stannite Cu2HgSiTe4, Hf_Hg center, 1 out of 5 by r2SCAN (remark: doubtful) -> net spin moment of the cell 0.500 μB, largest spin moment on one atom 0.308 μB
Ta2CSi [P63/mmc], neutral Vac_Ta center, 32-atom simulation cell by PBEsol -> density of states within about 0.4 eV of the Fermi level 0.384 states/eV per atom
ordered Zn0.5Cd0.5SiAs2 [I-4] by LDA -> hole mass (harmonic mean over directions) 0.164 m_e, energy of mixing from ZnSiAs2 and CdSiAs2 in the I-42d structure 8.579 meV/atom
Ta5Sb4(001) surface [I4/m], 3.5 Å thin film by HISS -> density of states within about 0.2 eV of the Fermi level 0.716 states/eV per atom
CaCuAl(100) surface [I4/mmm], 6.5 Å thin film by PBEsol -> mean distance to the nearest neighbour 2.649 Å, distance between the film's outermost nuclei 4.384 Å, shortest distance between two atoms 2.380 Å
ordered Hg0.5Zn0.5S0.75Se0.25 [Pm], neutral Vac_S center (site 3 of 3), 32-atom simulation cell by M05 -> theoretical widest gap near the Fermi level 3.085 eV, theoretical gap between filled and empty levels 3.085 eV
SrSn2Se3 [P-3m1], (10-10) surface, 14.8 Å film by PBEsol -> ionization potential 4.70 eV
Co6Pd3PtNi6 [Fmm2] by r2SCAN -> volume 11.9 Å³ per atom
MgLa4Co [F-43m], Ni_Co center, 1 out of 4 by r2SCAN -> density of states within about 0.4 eV of the Fermi level 1.062 states/eV per atom
MnIr3 [P63/mmc] by r2SCAN (remark: not the ground state) -> net moment 0.60 μB per atom
Hf3Zn2 [P4/mmm], (110) surface, 4.6 Å film by r2SCAN -> work function 4.22 eV
LaCo2Ga5 [Immm], (100) surface, 4.0 Å film by LDA (remark: doubtful: it includes the strain energy of another functional's geometry) -> surface energy 1.47 J/m²
NbCrPt14 [P-1] by PBEsol -> volume 15.0 Å³ per atom
HfPd6Zn5(010) surface [Cmmm], 12.0 Å thin film by HSE06 (remark: doubtful: it includes the strain energy of another functional's geometry) -> surface energy 1.39 J/m²
In3Al2GaAs3Sb3 [P31m] by PBEsol -> longitudinal speed of sound in a polycrystal 4.170 km/s, transverse speed of sound in a polycrystal 2.272 km/s, elastic Debye temperature 246.7 K
Ta3Au [P4/mmm] by HSE06 (remark: doubtful: it includes the strain energy of another functional's geometry) -> energy of formation -0.04 eV per atom
Hf2Mn3Ga [P63/mmc], Al_Ga center, 1 out of 6 by r²SCAN+SOC (remark: doubtful: it includes the strain energy of another functional's geometry) -> substitution energy 0.05 eV
Cu2ZnGa2S5 [Cm] by HSE06 -> median energy of the optical transitions 7.012 eV
GaGe2Sb [I-42d], neutral Vac_Ge center, vs. pure elements, 32 atoms/cell by WC (remark: doubtful: it includes the strain energy of another functional's geometry) -> defect formation energy 1.23 eV
Lu5Ir2(001) surface [C2/c], 10.4 Å thin film by r2SCAN -> mean distance to the nearest neighbour 2.702 Å, distance between the film's outermost nuclei 9.053 Å, shortest distance between two atoms 2.587 Å
Pt12Si3Ge [P-42m] by HSE06 -> volume 14.7 Å³ per atom
CaAuBi2 [P4/nmm], neutral Bi-on-Au antisite, 32-atom cell by HSE06 -> density of states within about 0.4 eV of the Fermi level 0.452 states/eV per atom
CaLa5 [P4/mmm] by r²SCAN+SOC -> density of states within about 0.2 eV of the Fermi level 1.484 states/eV per atom
Fe2Ni7 [P-31m] by PBEsol -> density of states within about 0.4 eV of the Fermi level 1.118 states/eV per atom, spin polarisation near the Fermi level -55.11 %, largest spin moment on one atom 2.628 μB